Relaxed structures from a DFT study of a recoiling W atom in WS2; 2H polytype, bonded to 6 S, 150-atom cell at 0 K, at r2SCAN+rVV10's lattice, 38° from pointing at a bonded neighbour, on a line that passes 1.5 Å from the S atom 1.9 Å ahead

They can include metastable forms, forms that only their symmetry keeps from distorting, and reference structures, such as a clean host or a free molecule. Many lattices were held, and may come from another functional. Learned potentials proposed many of the starting structures, and made any amorphous part.

A supercell after a recoil (100 S and 50 W atoms), relaxed in r2SCAN:
150
Lattice="6.3462 5.4959 -12.4532 1.5865 8.2439 12.4532 15.8654 0 0" pbc="T T T"
W 19.778 5.639 -11.171
S 7.879 6.203 -10.999
S 17.286 6.189 -11.01
S 10.955 6.254 -10.946
S 14.098 6.267 -10.94
W 10.936 4.426 -9.373
W 14.077 4.432 -9.375
W 9.351 7.177 -9.413
W 12.514 7.18 -9.38
W 15.683 7.174 -9.383
W 17.199 4.394 -9.349
W 7.841 4.471 -9.344
W 18.804 7.105 -9.291
W 20.266 4.342 -9.094
S 7.699 6.284 -7.937
S 9.381 3.507 -7.789
S 12.505 3.52 -7.803
S 15.617 3.498 -7.795
S 17.191 6.234 -7.787
S 10.923 6.271 -7.822
S 14.091 6.276 -7.821
S 6.226 3.573 -7.747
S 20.243 6.132 -7.626
S 4.582 4.462 -4.687
S 7.756 4.467 -4.689
S 10.926 4.464 -4.686
S 14.095 4.464 -4.687
S 17.273 4.466 -4.687
S 6.167 7.219 -4.685
S 9.333 7.214 -4.688
S 12.508 7.212 -4.688
S 15.683 7.212 -4.687
S 18.858 7.218 -4.683
S 7.742 9.969 -4.671
S 10.914 9.957 -4.683
S 14.092 9.956 -4.686
S 17.27 9.958 -4.683
S 20.444 9.966 -4.673
W 2.995 3.545 -3.13
W 6.169 3.547 -3.128
W 9.34 3.549 -3.125
W 12.512 3.551 -3.121
W 15.686 3.55 -3.128
W 4.579 6.296 -3.128
W 7.751 6.296 -3.126
W 10.921 6.297 -3.127
W 14.095 6.296 -3.127
W 17.271 6.297 -3.127
W 6.163 9.046 -3.114
W 9.331 9.042 -3.119
W 12.505 9.041 -3.126
W 15.68 9.041 -3.126
W 18.856 9.044 -3.118
S 2.996 1.716 -1.567
S 6.165 1.716 -1.567
S 9.334 1.719 -1.563
S 12.52 1.715 -1.557
S 15.693 1.724 -1.567
S 4.58 4.462 -1.569
S 7.752 4.464 -1.566
S 10.923 4.467 -1.564
S 14.1 4.468 -1.567
S 17.275 4.464 -1.57
S 6.163 7.207 -1.562
S 9.335 7.209 -1.563
S 12.507 7.21 -1.566
S 15.682 7.209 -1.566
S 18.857 7.208 -1.564
S 10.92 9.955 -1.562
S 14.091 9.955 -1.567
S 17.262 9.954 -1.562
S 20.439 9.954 -1.552
S 9.343 12.71 -1.552
S 18.844 12.707 -1.555
S 7.748 9.956 -1.548
S 15.649 3.627 1.423
S 2.986 3.518 1.499
S 6.162 3.524 1.522
S 9.341 3.53 1.535
S 4.567 6.266 1.529
S 7.734 6.274 1.542
S 10.896 6.271 1.548
S 14.058 6.306 1.524
S 17.238 6.273 1.512
S 12.484 9.019 1.533
S 15.658 9.015 1.523
S 18.826 8.979 1.54
S 10.943 11.738 1.525
S 17.224 11.734 1.522
S 20.326 11.657 1.514
S 14.091 11.753 1.515
S 12.505 3.501 1.594
S 6.156 9.018 1.554
S 9.285 9.053 1.552
S 7.644 11.961 1.641
S 14.95 1.523 2.096
W 17.247 4.423 3.046
W 4.556 4.426 3.076
W 7.74 4.432 3.092
W 10.911 4.437 3.114
W 14.111 4.503 3.11
W 6.144 7.181 3.103
W 9.31 7.199 3.102
W 12.482 7.201 3.097
W 15.655 7.192 3.084
W 18.824 7.156 3.086
W 10.909 9.931 3.098
W 14.08 9.933 3.089
W 17.238 9.915 3.092
W 20.406 9.865 3.126
W 7.708 9.979 3.122
S 15.638 3.497 4.54
S 2.95 3.499 4.61
S 6.145 3.513 4.64
S 4.551 6.245 4.649
S 17.233 6.234 4.633
S 9.324 3.499 4.651
S 12.556 3.536 4.664
S 7.732 6.262 4.657
S 10.898 6.279 4.663
S 14.076 6.311 4.66
S 6.15 9.001 4.681
S 9.305 9.036 4.66
S 12.493 9.025 4.658
S 15.656 9.01 4.654
S 18.804 8.954 4.663
S 20.245 11.629 4.751
S 2.98 7.202 7.778
S 6.159 7.206 7.769
S 9.336 7.207 7.77
S 12.512 7.208 7.78
S 15.681 7.211 7.791
S 4.579 9.952 7.768
S 7.753 9.957 7.767
S 10.927 9.956 7.772
S 14.095 9.961 7.773
S 17.276 9.96 7.764
W 4.573 6.292 9.333
W 7.746 6.292 9.328
W 10.918 6.292 9.334
W 14.091 6.298 9.349
W 2.993 9.039 9.331
W 6.165 9.04 9.327
W 9.338 9.041 9.329
W 12.511 9.042 9.337
W 15.688 9.056 9.326
W 1.401 6.3 9.356
S 6.162 7.21 10.889
S 9.329 7.209 10.889
S 15.666 7.253 10.923

A supercell after a recoil (100 S and 50 W atoms), relaxed in r2SCAN:
150
Lattice="6.3462 5.4959 -12.4532 1.5865 8.2439 12.4532 15.8654 0 0" pbc="T T T"
W 19.257 5.626 -11.994
S 7.874 6.215 -10.996
S 17.226 6.183 -10.929
S 10.952 6.27 -10.918
S 14.071 6.289 -10.901
S 20.863 6.559 -10.643
W 7.771 4.439 -9.396
W 20.337 4.505 -9.422
W 9.321 7.105 -9.375
W 18.821 7.129 -9.423
W 15.655 7.235 -9.368
W 17.193 4.439 -9.271
W 10.92 4.45 -9.35
W 14.07 4.461 -9.328
W 12.497 7.213 -9.349
S 6.13 3.604 -7.872
S 7.734 6.269 -7.875
S 9.318 3.534 -7.801
S 12.482 3.545 -7.77
S 18.843 3.539 -7.783
S 20.313 6.241 -7.755
S 10.923 6.281 -7.793
S 14.089 6.319 -7.788
S 17.242 6.318 -7.783
S 15.622 3.532 -7.737
S 4.611 4.491 -4.687
S 7.784 4.488 -4.678
S 10.96 4.485 -4.661
S 14.111 4.489 -4.67
S 17.299 4.496 -4.687
S 6.196 7.243 -4.682
S 9.365 7.235 -4.675
S 12.533 7.233 -4.673
S 15.706 7.238 -4.679
S 18.886 7.244 -4.683
S 7.778 9.992 -4.667
S 10.942 9.98 -4.674
S 14.119 9.981 -4.678
S 17.296 9.988 -4.677
S 20.471 9.985 -4.678
W 3.021 3.574 -3.129
W 6.193 3.573 -3.119
W 9.368 3.57 -3.109
W 12.541 3.579 -3.089
W 15.715 3.576 -3.125
W 4.606 6.322 -3.125
W 7.778 6.32 -3.117
W 10.949 6.32 -3.107
W 14.124 6.322 -3.113
W 17.3 6.325 -3.124
W 6.19 9.073 -3.112
W 9.361 9.065 -3.108
W 12.533 9.067 -3.115
W 15.708 9.068 -3.117
W 18.883 9.071 -3.114
S 3.02 1.744 -1.565
S 6.188 1.741 -1.559
S 9.364 1.738 -1.55
S 15.718 1.746 -1.573
S 4.601 4.489 -1.564
S 7.774 4.488 -1.556
S 17.302 4.491 -1.566
S 6.188 7.234 -1.559
S 9.358 7.234 -1.551
S 12.537 7.239 -1.551
S 15.714 7.237 -1.558
S 18.885 7.235 -1.56
S 10.948 9.983 -1.552
S 14.119 9.983 -1.557
S 17.291 9.98 -1.554
S 20.468 9.986 -1.55
S 12.59 1.676 -1.531
S 10.947 4.491 -1.542
S 14.138 4.496 -1.549
S 7.774 9.98 -1.544
S 6.113 3.543 1.538
S 9.295 3.555 1.519
S 12.5 3.554 1.513
S 15.658 3.717 1.455
S 4.534 6.28 1.538
S 7.716 6.294 1.538
S 10.893 6.3 1.535
S 14.059 6.358 1.525
S 17.245 6.356 1.534
S 6.135 9.03 1.52
S 9.309 9.042 1.537
S 12.492 9.051 1.543
S 7.737 11.808 1.517
S 10.946 11.756 1.526
S 20.308 11.837 1.525
S 2.897 3.51 1.564
S 18.821 9.049 1.552
S 15.658 9.066 1.552
S 14.089 11.783 1.552
S 17.221 11.78 1.573
W 4.52 4.448 3.096
W 10.892 4.449 3.073
W 7.711 4.458 3.091
W 14.069 4.518 3.053
W 17.153 4.527 3.079
W 6.124 7.208 3.092
W 9.304 7.212 3.094
W 12.477 7.228 3.099
W 15.653 7.24 3.102
W 18.834 7.225 3.104
W 10.906 9.95 3.1
W 20.432 9.95 3.085
W 7.706 9.968 3.076
W 14.071 9.961 3.119
W 17.237 9.964 3.127
S 2.88 3.501 4.607
S 9.311 3.549 4.65
S 12.525 3.519 4.579
S 15.636 3.568 4.576
S 10.891 6.278 4.647
S 14.059 6.309 4.649
S 9.29 9.052 4.648
S 6.115 3.551 4.659
S 4.54 6.278 4.659
S 7.714 6.293 4.652
S 17.24 6.327 4.66
S 6.135 9.049 4.651
S 12.476 9.042 4.673
S 15.651 9.045 4.684
S 18.855 9.051 4.666
S 17.324 9.998 7.745
S 3.01 7.225 7.78
S 6.186 7.231 7.774
S 9.364 7.232 7.777
S 12.535 7.235 7.783
S 15.719 7.219 7.781
S 4.611 9.982 7.767
S 7.782 9.984 7.773
S 10.952 9.983 7.779
S 14.115 10 7.785
W 4.602 6.318 9.339
W 7.773 6.318 9.335
W 10.943 6.316 9.343
W 14.12 6.316 9.337
W 3.022 9.069 9.329
W 6.193 9.067 9.331
W 9.365 9.065 9.339
W 12.534 9.066 9.339
W 15.742 9.084 9.284
W 1.438 6.319 9.361
S 3.027 7.243 10.903
S 6.188 7.238 10.894
S 9.354 7.233 10.899
S 12.546 7.242 10.907
S 15.68 7.311 10.92
